DFT results

Calculations on Ti5N4 [R-3m] with PET-MAD-S 1.6 (machine-learned potential) yield an elastic constant C11 of 383.4 GPa, an elastic constant C12 of 141.6 GPa, an elastic constant C13 of 129.5 GPa, an elastic constant C33 of 394.6 GPa and an elastic constant C44 of 4.46 GPa. With PBEsol, we obtain for AgCd2AlTe4 [I-42m, #121] a hole mass (harmonic mean over directions) of 0.226 m_e, a shear modulus (Hill average) of 15.60 GPa, a Young's modulus (Hill average) of 41.96 GPa, an elastic constant C11 of 58.73 GPa and an elastic constant C12 of 38.39 GPa. Calculations on C3H6O [P21/c] with DD-r2SCANH yield a calculated smallest direct gap of 8.086 eV. Calculations on Sc4InC2Pb [P-6m2, #187] with HSE06 yield a formation energy of -0.74 eV per atom. Calculations on Na4SeO5 [I4, #79] with PBEsol yield an elastic constant C33 of 71.00 GPa, an elastic constant C44 of 36.87 GPa, a Poisson's ratio (Hill average) of 0.229, a longitudinal speed of sound in a polycrystal of 4.757 km/s, a transverse speed of sound in a polycrystal of 2.820 km/s and an elastic Debye temperature of 401.5 K. Calculations on C12H12N2Te2 [P-1, #2] (at 2 gigapascals) with r2SCAN+D3(BJ) yield a hole mass (harmonic mean over directions) of 0.927 m_e. Calculations on Lu2SbTe [Fd-3m, #227] (in the Y2SbTe lattice) with PBEsol yield a mean distance to the nearest neighbour of 3.026 Å and a mean distance from the Lu site to its 6 nearest neighbours of 3.055 Å. Calculations on C12H20CoN2O12 [C2/m] (at 1 GPa) with rVV10 yield a largest spin moment on one atom of 2.610 μB. Calculations on Si2SO3 [Cc] (P1 order with 54% unlike pairs) with vdW-DF3-opt1 yield a calculated band gap of 4.45 eV. With HSE06, we obtain for Mn3Al2Ge [Cmmm, #65] a density of states within about 0.2 eV of the Fermi level of 0.418 states/eV per atom, a spin polarisation near the Fermi level of -46.31 % and a largest spin moment on one atom of 3.409 μB. With PET-MAD-S 1.6 (machine-learned potential), we obtain for CdSn4S2Te3 [I4/mmm, #139] (remark: without LO-TO splitting) a highest zone-center phonon of 174 cm⁻¹. Calculations on Ag2SiO3 [P212121] with r2SCAN yield a hole mass (harmonic mean over directions) of 2.093 m_e. With r2SCAN, we obtain for Ca3TiAl2O9 [P-3m1, #164] a volume of 10.7 Å³ per atom. Calculations on CTe2 [Pbcn, #60] with HSE06+D3 yield a volume of 38.7 Å³ per atom. Calculations on Ba2HfSe4 [P21/m] with r2SCAN yield an electron effective mass of 0.65 electron masses. Calculations on Cs2CrBr6 [Fm-3m, #225] with TPSS yield a magnetic moment of 0.26 μB per atom. Calculations on Ru3Co2Rh3 [Pmm2, #25] with PBEsol yield a magnetic moment of 0.26 μB per atom. Calculations on ZrTiGeSi3 [C2] with PET-MAD-S 1.6 (machine-learned potential) yield a volume of 15.8 Å³ per atom. With PET-OMat-S (machine-learned potential), we obtain for HfSe [Cmcm, #63] a volume of 19.3 Å³ per atom. Calculations on HgSc4As4Se [R3m, #160] with BLYP (remark: doubtful: it includes the strain energy of another functional's geometry) yield a formation energy of -0.99 eV per atom. With Stillinger-Weber (force field), we obtain for Zn5HgSe3Te3 [P3m1] an elastic constant C44 of 21.31 GPa, a Poisson's ratio (Hill average) of 0.327, a longitudinal speed of sound in a polycrystal of 4.066 km/s, a transverse speed of sound in a polycrystal of 2.062 km/s and an elastic Debye temperature of 231.3 K. With PBEsol, we obtain for Nb6Cr7 [R-3m, #166] a calculated band gap of 0.00 eV. Calculations on C14H4F6N4 [P-1, #2] with r2SCAN+D3(BJ) yield a formation energy of -0.49 eV per atom. Calculations on Ag2Bi2ZrO4Se2 [I4/mmm, #139] (+1.5% equibiaxial strain in (001)) with PBEsol yield a hole mass (harmonic mean over directions) of 0.584 m_e, a median energy of the optical transitions of 3.879 eV, an energy relative to the unstrained cell of 5.493 meV/atom and a mean in-plane stress, positive in tension of 3.718 GPa. With EAM (force field), we obtain for Co5Pd3 [Pmm2] a lowest optical phonon at the zone centre (negative if imaginary) of 64.18 cm⁻¹. With PBEsol+DMFT, we obtain for NiSi [P2_1/c, #14] a largest lasting moment of a d shell in the paramagnet of 0.038 μB, a largest instantaneous moment of a d shell of 0.975 μB and a mass enhancement of the quasiparticles of 1.132. With rev-vdW-DF2, we obtain for Mg2Sn5ZnO8 [P4mm, #99] a formation energy of -1.67 eV per atom. With SevenNet-0 (machine-learned potential), we obtain for Zr5CrN6 [C2/m, #12] (remark: not the ground state) a lowest optical phonon at the zone centre (negative if imaginary) of 75.29 cm⁻¹. With r2SCAN+D3(BJ), we obtain for thiourea (CH4N2S) [Pnma, #62] (at 1.5 gigapascals) a lowest optical phonon at the zone centre (negative if imaginary) of 15.52 cm⁻¹. With rev-vdW-DF2, we obtain for CdSn3O4 [P4mm, #99] (in the MgSn3O4 lattice) (remark: doubtful: the gap is so narrow that the bands may be inverted) an electron effective mass of 0.85 electron masses. With HSE06, we obtain for Nb2MoWO10 [P-4m2] a calculated band gap of 0.00 eV. Calculations on FePt3Mg2 [P4/mmm, #123] with PBEsol+DMFT yield a largest lasting moment of a d shell in the paramagnet of 2.829 μB and a largest instantaneous moment of a d shell of 2.943 μB.